DFT results

When the (001) surface plane of Ca2W2N5 (space group C2/m) (22.8 Å thick film) is calculated with r2SCAN meta-GGA, the density of states within about 0.2 eV of the Fermi energy is 0.250 states/eV per atom.
We ran r2SCAN+SOC on the (11-20) surface of Zr2PtPdGa2 (space group P-6m2) (6.7 Å film) and found that its density of states within about 0.2 eV of the Fermi energy is 0.798 states/eV per atom.